When Na3Cu2FeO6 (space group C2/m, No. 12) is calculated with r²SCAN+U, the calculated EP at the smallest direct gap is 0.01 eV, the calculated absorption onset relative to the band gap is 0.75 eV, the Δn at 589 nm is 0.500 and the real refractive index (589 nm) is 3.01.